Crystal, Symmetry, Case, Theory, Remark, Result
orthorhombic Ni3CuSr2Sb4, "C222, #21", "Pt dopant on a Ni site (5-fold site), 1 out of 9", MS1, -, electronic density of states near the Fermi level (within about 0.4 eV) 0.459 states/eV per atom
dhcp FeH, -, -, r²SCAN+rVV10, -, electronic density of states near the Fermi level (within about 0.2 eV) 0.467 states/eV per atom; DOS spin polarization near E_F -64.27 %; maximum spin magnetic moment on a single atom 2.620 Bohr magnetons
Sn2GeSi, Pm, "(010) surface, 10.6 Å film, hydrogen-capped", r2SCAN, -, excess energy per unit surface area vs. the bulk and free H2 molecules 0.269 J/m^2
orthorhombic Au2Cs4AsSb, "Amm2, #38", "Ge dopant on a Sb site, 1 out of 4", r²SCAN+rVV10, -, calculated width of the largest electronic gap close to E_F 0.498 eV; calculated electronic gap between occupied and empty levels 0.498 eV
tetragonal ScLa4Mg3, "P4/mmm, #123", -, PET-OMat-S (machine-learned potential), without LO-TO splitting, highest-frequency Γ mode without LO–TO splitting 195 cm⁻¹
monoclinic Ni2Co5Fe3, "Cm, #8", -, MACE-MPA-0 (machine-learned potential), -, bulk modulus B_0 166 GPa
tetragonal Cd4Se3Te, "P-4m2, #115", -, DD-r²SCANH, -, calculated width of the largest electronic gap close to E_F 1.636 eV; calculated electronic gap between occupied and empty levels 1.636 eV
monoclinic Pt5B2, "C2/c, #15", -, PET-OMat-S (machine-learned potential), -, bulk modulus B_0 224 GPa